With SCAN+rVV10, we obtain for orthorhombic Ti$_{12}$InSn$_3$ in Pmmm an electronic DOS in a window of about ±0.4 eV centered on the Fermi energy of 1.411 states/eV per atom. Calculations on $\mathrm{Mn_{Mo}}$ in tetragonal TaMo$_2$ in I4/mmm (1/18 substitution) with HSE12s yield an electronic DOS in a window of about ±0.4 eV centered on the Fermi energy of 0.367 states/eV per atom. With HSE06+D3, we obtain for triclinic AgBSe$_2$ in P$\bar{1}$ an atomic volume of 25.0 A^3/atom. Calculations on Hf4MnRh3 in P4/mmm with HISS yield an electronic DOS in a window of about ±0.4 eV centered on the Fermi energy of 0.428 states/eV per atom. Calculations on the trigonal Ti$_6$In$_2$N(10$\bar{1}$0) surface in P$\bar{3}$m1 (5.1 Å thick layer) with PBEsol yield a surface energy σ of 1.76 J/m2. With HSE06, we obtain for the C40 titanium disilicide(0001) surface in P6$_2$22 (8.7 Å thick layer) (remark: doubtful: it includes the strain energy of another functional's geometry) a surface energy σ of 2.05 J/m2. Calculations on $\mathrm{Sb_{Si}}$ (8-fold site) in tetragonal CaNi$_4$Si$_6$ in I$\bar{4}$2m (1/18 substitution) with r²SCAN-L yield an electronic DOS in a window of about ±0.4 eV centered on the Fermi energy of 0.367 states/eV per atom. Calculations on the monoclinic YScIn$_2$N$_4$(010) surface in P2$_1$/m (6.6 Å thick layer) with r2SCAN yield an electron affinity (EA) of 3.69 eV. Calculations on $\mathrm{V_{S}}$ (q = 0) (site 1 of 3) in monoclinic PdNb$_2$S$_6$ in C2/m (27-atom host supercell) with rVV10 yield an electronic DOS in a window of about ±0.4 eV centered on the Fermi energy of 0.313 states/eV per atom. With mBEEF, we obtain for the cubic Y$_2$IrNi(110) surface in Fm$\bar{3}$m (11.9 Å thick layer) an electronic DOS in a window of about ±0.2 eV centered on the Fermi energy of 0.558 states/eV per atom. Calculations on $\mathrm{Si_{Sb}}$ in trigonal RbGaSbH in P3m1 (1/9 substitution) with r²SCAN+D3(BJ) (remark: doubtful: it includes the strain energy of another functional's geometry) yield an energy of substitution of 1.92 eV. Calculations on $\mathrm{Rh_{Ir}}$ in rhombohedral Sr$_3$CoIrO$_6$ in R$\bar{3}$c (1/4 substitution) with r²SCAN+rVV10 yield an electronic DOS in a window of about ±0.4 eV centered on the Fermi energy of 0.382 states/eV per atom, a spin polarization ratio near the Fermi energy of -83.10 %, a total spin moment per cell of 16 μB and a largest single-site spin moment (m$_{max}$) of 2.780 μB. Calculations on a two-dimensional (2D) nanosheet of AlOCl (aluminium oxychloride) with HISS yield a VBM depth below vacuum of 9.74 eV. With PBEsol, we obtain for the rhombohedral Al$_5$As$_3$Sb$_2$(11$\bar{2}$0) surface in R3m (6.2 Å thick layer) a surface energy σ of 0.71 J/m2. Calculations on the (010) surface of Ba4SrAu in P21/m (12.5 Å film) with MS0 (remark: doubtful: it includes the strain energy of another functional's geometry) yield a surface energy σ of 0.34 J/m2. With PBEsol, we obtain for orthorhombic RbBeCl$_3$ in Cmc2$_1$ (remark: without LO-TO splitting) a highest optical phonon frequency at Γ of 628 1/cm.